crystal	symmetry	system	method	remark	result
TiPtCu4	F-43m	-	BLYP	doubtful: it includes the strain energy of another functional's geometry	E_f -0.20 eV per atom
trigonal Ti2C	R-3m, No. 166	-	PET-OMAD-S (machine-learned potential)	-	volume 12.9 Å3/atom
MgCdGe2P3As	P1	+1.5% uniaxial strain along [010]	GGA-PBEsol	-	calculated band gap 0.99 eV
Fe2Pd	Cmmm, No. 65	-	HSE	-	net magnetic moment μ 2.23 μ_B/atom
PtPd3	Cmmm, No. 65	-	optPBE-vdW	-	volume 15.5 Å3/atom
Pb4MgS5	R-3m, No. 166	-	N12	-	volume 24.2 Å3/atom
In2BP3	I-4m2	-1.2% biaxial strain in the (001) plane	AM05	-	calculated band gap 0.19 eV
AgBO2	C2/c, No. 15	-	r2SCAN+rVV10	-	lowest Γ-point phonon frequency excluding acoustic modes (imaginary reported as negative) 91.14 cm^-1; κl,avg (300 K) 17.30 W m-1 K-1; Tr(κL)/3 at 300 K with zero isotopic mass variance 17.57 W m-1 K-1
LiAlSe2	P-3m1	-	AM05	-	reciprocal of the direction-averaged inverse hole effective mass 0.467 m_0
Zn2GeSiN4	I-4, No. 82	(001)-plane biaxial strain: -3%	HSE	-	calculated band gap 4.28 eV
AgCaCoH6	F-43m, No. 216	-	r²SCAN	-	reciprocal of the direction-averaged inverse hole effective mass 1.512 m_0
Si5CGe4	I-4m2, No. 119	[110], [001] shear strain component = +2.4%	HSE	-	ΔE vs. the undeformed cell 2.823 meV atom⁻¹; shear stress τ 2.012 GPa
Li2LaAlO4	I-42m, No. 121	-	MACE-MPA-0 (machine-learned potential)	-	C44 52.51 GPa; polycrystalline Poisson's ratio ν (Hill average) 0.302; longitudinal wave speed cL in a polycrystal 6.411 km s⁻¹; aggregate shear-wave velocity VS 3.415 km s⁻¹; Debye temperature derived from elastic moduli 502.4 K
ordered Sr0.5Ca0.5S	R-3m, No. 166	biaxially strained by +3% in the (10-10) plane, cell otherwise fixed	GGA-PBEsol	-	calculated direct gap Eg,dir 2.916 eV
CsPbCO3F	P-6m2, No. 187	(0001)-plane biaxial strain: +1%	HSE	-	lattice strain perpendicular to the (0001) planes -0.704 %
NaAg4Br5	I4/mmm	-	r²SCAN	without LO-TO splitting	highest phonon wavenumber at q = 0 (without LO–TO splitting) 168 cm^-1
RhPt2Ge2	P-3m1	-	HSE	-	lowest Γ-point phonon frequency excluding acoustic modes (imaginary reported as negative) 50.05 cm^-1
Ir2In2B	Immm, No. 71	-	r²SCAN	-	lattice parameter a 3.315 Å; length of lattice vector b 5.599 Å; c 8.590 Å; crystal density 13.01 g cm⁻³; average distance from each atom to its closest neighbor 2.403 Å
TiNiSi2	P4/nmm	-	GGA-PBEsol	-	volume 13.0 Å3/atom
Cd3Hg3S4Te2	P3m1, No. 156	-	GGA-PBEsol	-	bulk modulus B0 52 GPa
Ge2N2O	Cmc2_1, No. 36	biaxially strained by +1.6% in the (001) plane, cell otherwise fixed	HSE	-	calculated band gap 4.28 eV
Rh4As4SeS3	Cm, No. 8	-	LDA	doubtful: it includes the strain energy of another functional's geometry	E_f -0.68 eV per atom
YSb	P6_3/mmc, No. 194	-	GGA-PBEsol	without LO-TO splitting	highest phonon wavenumber at q = 0 (without LO–TO splitting) 203 cm^-1
NaLiSeO4	F-43m	-	GGA-PBEsol	-	E_f -1.30 eV per atom